Simulation summary

* BeCd$_{2}$SeTe$_{2}$ (space group Imm2): DFT-PBEsol m$_{e}$* 0.11 m0
* Ag4TeO4S (space group P213), at 5 GPa: DFT-PBEsol m$_{e}$* 0.34 m0
* Ca$_{2}$GaTaO$_{6}$ (space group I4/m): DFT-PBEsol (remark: doubtful) m$_{e}$* 0.82 m0
* YSc$_{2}$In$_{2}$N$_{5}$ (space group R3m): DFT (r2SCAN) m$_{e}$* 0.58 m0
* Zn3Ga2Se6 (space group R3): GLLB-SC m$_{e}$* 0.17 m0
* NaSrHgBi (space group F-43m), -1.5% biaxial strain in the (001) plane: mTASK m$_{e}$* 0.25 m0
* Pb3CdSSe3 (space group Imm2), -1% uniaxial strain along [100]: hybrid DFT (HSE06) m$_{e}$* 0.18 m0
* α-CF$_{4}$, pressure: 1 GPa: GLLB-SC m$_{e}$* 0.75 m0